Simulation summary

When CuZn(110) on TaN-ended Ta2N(10−11) (ε-Fe2N structure) is calculated with r2SCAN+rVV10, the work of separation is 2.47 J/m^2, the min(W_sep, 2γ_metal) is 2.47 J/m^2, the contact angle (CA) is 58.1 degrees and the interfacial distance is 1.91 Å.